DFT results

## TaNbO5 (space group Pnma)
DFT-HSE06 results
theoretical band gap: 4.0 eV

## Ba5Ti2N6 (space group P-1)
DFT-r2SCAN results
theoretical band gap: 1.8 eV

## Mg3HgSe4 (space group P-43m)
G0W0 with spin-orbit coupling results
theoretical band gap: 2.8 eV

## Ca3LaP3 (space group R3c)
DFT-HSE06 results
theoretical band gap: 1.3 eV

## Ag2P3 (space group C2/m)
DD-r2SCANH with spin-orbit coupling results
theoretical band gap: 1.0 eV

## Ba7SrSn8O16 (space group P1)
r2SCANh results
theoretical band gap: 2.3 eV

## ScW2 (space group Fd-3m)
DFT-r2SCAN results
theoretical band gap: 0.0 eV

## Pb4SnTeS4 (space group R3m)
HSE06+D3 results
theoretical band gap: 0.5 eV

## In3AsO7 (space group C222_1)
G0W0 with spin-orbit coupling results
theoretical band gap: 2.8 eV

## Bi2MgMnO6 (space group R3)
DFT-HSE06 results
theoretical band gap: 2.9 eV

## DyIrAl (space group Pnma)
DFT-r2SCAN results
remark: 4f levels left out
theoretical band gap: 0.0 eV

## Mg32Si15P (space group Im-3m), no spin
r2SCANh results
theoretical band gap: 0.0 eV